DFT results

Formula & System & Method & Remark & Lowest principal component of the activation elastic dipole tensor, transition state minus the orientation average of the ground state (positive if the crystal expands) [eV] & Intermediate principal value of the saddle-point elastic dipole tensor relative to the orientation-averaged ground state (positive = expansive) [eV] & Largest eigenvalue of ΔP_ij = P_ij(saddle) − ⟨P_ij(ground state)⟩ averaged over orientations (positive for lattice expansion) [eV] \\
\hline
c-boron nitride & argon hopping between interstitial positions, path: the lowest for long-range travel, charge 0 & HSE06 & a rival form or path lies close; not checked against measurements & -27.5 & -4.3 & 37.9 \\